Simulation summary

ordered PtS1.25Te0.75 (space group Pm), neutral vacant sulfur site (Va_S) (site 5 of 5), calculated in a cell of 24 atoms by rVV10 -> density of states within about 0.4 eV of the Fermi energy 0.350 states/eV per atom
MAX-phase Ti2GaN, silver dopant on a gallium site (Ag_Ga), sublattice concentration 1/8 by GAM -> density of states within about 0.4 eV of the Fermi energy 0.459 states/eV per atom